DFT results

In the lab, LuPO4 (I41/amd) shows a density of 6.5 g/cm³ (single crystal, Ce-activated). Within r²SCAN, xenotime-type LuPO4 is found to have a density of 6.52 g/cm³, an energy above competing phases of -177 meV/atom and a cohesive energy of 6.44 eV/atom. Within r2SCAN+U, NdMnReO6 (neodymium manganese rhenium oxide) (space group Pna2_1, No. 33) is found to have an energy of formation of -2.53 eV per atom.